DFT results

compound; symmetry; theory; electrical resistivity of a square nanowire 8 nm wide at 300 K (r2SCAN) [μΩ-cm]
CoGe2LiMgNi; P4mm; r2SCAN; 32.1
Ag7SeTl; P4/nmm; r2SCAN; 24.1
GaPt; Pnma; r2SCAN; 17.4
C4ReTa4; I4/m; r2SCAN; 58.4
Au2KNa2; P42/mnm; r2SCAN; 20.5
LuHf3Be4Ge3Si; P-6m2; r2SCAN; 36.3
LuN2Sc2; P-3m1; r2SCAN; 29.8
PaUTi; P-3m1; r2SCAN; 48.9